| Crystal | Symmetry | System | Theory | Remark | Degree of antisite disorder at T = 1000 K from an ML-potential cluster expansion rescaled to DFT [%] | Ordering energy from an MLIP-based cluster expansion, scaled to DFT [meV per atom] |
|---|---|---|---|---|---|---|
| Heusler Co₂MnSb | - | pair: Co Mn | PET-OMATPES scaled to r2SCAN, in a cluster expansion on structures that the potential relaxed and DFT didn't | - | 0.0 | 255 |
| SnGe3 | P-4m2 | - | PET-MAD, in a cluster expansion on structures that the potential relaxed and DFT didn't | from a poor fit and not scaled to DFT | 75 | 14 |